With r²SCAN, we obtain for trigonal BeCd5S3Se3 in P3m1 (remark: without LO-TO splitting) an ω_max(Γ) of 595 cm-1. Calculations on rhombohedral AlSc4Y2N7 in R3m with PET-OMat-S (machine-learned potential) (remark: without LO-TO splitting) yield an ω_max(Γ) of 632 cm-1. Calculations on hexagonal MoTaS2Se2 in P-6m2 (+2.4% equibiaxial strain in (0001)) with PBE+D3(BJ) (remark: without LO-TO splitting) yield an ω_max(Γ) of 383 cm-1. Calculations on cubic MnAgSi in F-43m with r²SCAN (remark: without LO-TO splitting) yield an ω_max(Γ) of 234 cm-1. With GGA-PBEsol, we obtain for a two-dimensional structure of RhO2 (-1% in-plane biaxial strain) (remark: without LO-TO splitting) an ω_max(Γ) of 571 cm-1. Calculations on TiO2 in P42/nmc with GGA-PBEsol (remark: without LO-TO splitting) yield an ω_max(Γ) of 668 cm-1. In the lab, TiO2 (rutile, P42/mnm) shows a highest zone-centre phonon of 24.78 THz (B2g mode, Raman scattering). With GGA-PBEsol, we obtain for trigonal GaYN2 in P3m1 (+2.4% equibiaxial strain in (0001)) (remark: without LO-TO splitting) an ω_max(Γ) of 608 cm-1. Calculations on CuAu-ordered GaInSb2 (uniaxial [110] strain of +2%, laterally clamped) with GGA-PBEsol (remark: without LO-TO splitting) yield an ω_max(Γ) of 194 cm-1.